compound	symmetry	theory	result
SrScPd2Al4	Amm2	r²SCAN	lightness (L*) 78; a* value 0.00; CIELAB b* 0.00; C*ab 0.00
bcc copper	-	r²SCAN	optical reflectivity R at 450 nm 63 %; optical reflectivity R at 550 nm 70 %; optical reflectivity R at 633 nm 75 %; optical reflectivity R at 650 nm 78 %
calcium ferrite-type Ti2NaO4	-	r2SCAN+U	net magnetic moment μ 0.14 μB/atom
Pd8GeSb2	Immm, No. 71	r²SCAN	optical reflectivity R at 450 nm 53 %; optical reflectivity R at 550 nm 57 %; optical reflectivity R at 633 nm 60 %; optical reflectivity R at 650 nm 61 %